Simulation summary

We ran HSE06 on C7H9N2O4P (P-1) and found that its calculated least direct gap is 4.68 eV and its calculated band gap with spin-orbit coupling is 4.63 eV.
We ran r2SCAN on LaCe3Ac4N8 (R-3m) and found that its net magnetic moment is 0.1 μB per atom.
We ran r2SCAN on Mg2Pd3As2 (C2/m) and found that its field gradient Vzz (Mg) is 0.89 ×10²¹ V/m², its field gradient's asymmetry (Mg) is 0.06, its quadrupole coupling size (Mg) is 4.27 MHz, its highest NQR line (Mg) is 1.28 MHz, its field gradient Vzz (As) is -5.26 ×10²¹ V/m² and its field gradient's asymmetry (As) is 0.99.
We ran r2SCAN on Pd4Pt4Cu (I4/mmm) and found that its states at the Fermi level is 1.44 per eV per atom.
When La5Si2 (C2/c) is calculated with r2SCAN, the magnetisation is 0.091 T and the spin polarisation at Fermi level is 18 %.
When the 119Sn Mössbauer spectrum of Au2SnTe3 (C2/m) is calculated with r2SCAN+rVV10, the isomer shift against CaSnO3 or SnO2 (Sn) is 2.51 mm/s, the quadrupole splitting (Sn) is 0.87 mm/s, the field gradient Vzz (Sn) is -10.3 ×10²¹ V/m² and the field gradient's asymmetry (Sn) is 0.35.
We ran r2SCAN on Zr2Co2Ga (Immm) and found that its interband ε2 (3 eV) is 16 and its interband ε2 (5 eV) is 10.
We ran r2SCAN+U shifted to the HSE06 gap on potassium iron(III) sulfate (P-3) and found that its refractive index at 589 nm (across c) is 1.73 and its refractive index at 589 nm (along c) is 1.74. As measured, KFe(SO4)2 (yavapaiite, C2/m) has a refractive index of 1.593 (at 589 nm, least principal value) and a refractive index of 1.698 (at 589 nm, greatest principal value).
When FePd2Au (P4/mmm) is calculated with r2SCAN, the unscreened plasma energy of free electrons is 3.14 eV, the lowest plasmon is 21.71 eV, the plasmonic quality −ε1/ε2 at 633 nm is 0.40, the sunlight absorbed by an opaque piece is 32 %, the daylight through a 10 nm film is 16 % and the mean interband ε2 from 800 to 2500 nm is 60.
When Fe2Ni8In (C2/m) is calculated with r2SCAN, the site moments (Fe) is 3.10 μB and the site moments (In) is -0.03 μB.
When hcp gadolinium metal (P6_3/mmc) is calculated with r2SCAN, the states at the Fermi level is 0.55 per eV per atom.
We ran r2SCAN on BaAg2Al (P6_3/mmc) and found that its field gradient Vzz (Ba) is -12.4 ×10²¹ V/m², its field gradient's asymmetry (Ba) is 0.00, its quadrupole coupling size (Ba) is 71.0 MHz, its highest NQR line (Ba) is 35.5 MHz, its field gradient Vzz (Ag) is 12.7 ×10²¹ V/m² and its field gradient's asymmetry (Ag) is 0.00.
We ran r2SCAN+rVV10 on Pt2Bi5 (C2/c) and found that its plasma frequency is 3.56 eV, its rms Fermi velocity is 5.38 ×10⁵ m/s, its resistivity times mean free path is 22.5 ×10⁻¹⁶ Ω m², its lowest plasma frequency is 3.39 eV, its highest plasma frequency is 3.88 eV and its resistivity times mean free path along best axis is 19.7 ×10⁻¹⁶ Ω m².
When PrMgSn (Pnma) is calculated with r2SCAN, the site moments without 4f moments (Pr) is 0.26 μB, the site moments without 4f moments (Mg) is 0.04 μB and the site moments without 4f moments (Sn) is -0.04 μB.
We ran r2SCAN on Y4Co4Al (C2/m) and found that its shear modulus is 26.3 GPa, its Young's modulus is 70.7 GPa, its Poisson ratio is 0.35, its density is 5.77 g/cm³, its hydrostatic bulk modulus is 74.6 GPa and its universal anisotropy index is 0.37.
We ran r2SCAN on Cu3Au3Al2 (Immm) and found that its nearest neighbours (Au–Al) is 2.58 Å, its nearest neighbours (Cu–Au) is 2.62 Å and its nearest neighbours (Cu–Cu) is 2.63 Å.